Simulation summary

Within r2SCAN meta-GGA, an O atom (neighbours Ga at 1.91 Å (which has 4 O), In at 2.13 Å (3 O), In at 2.20 Å (5 O); 2.96 Å from the defect) at an O vacancy holding one H (charge 0; as H on metal; the missing O was bonded to 3 In and 1 Zn; nearest metals Zn at 1.8 Å, In at 2.2 Å, In at 2.4 Å, In at 2.4 Å and Ga at 3.7 Å) in InGaZnO₄ in the amorphous state (remark: a learned potential made the glass; it may ionize in a larger cell; this form is never the stable one in HSE06) is found to have a s-orbital spin population in the atom's PAW sphere of 0.006 electrons and a np↑ − np↓ within the atomic PAW sphere of 0.072 electrons.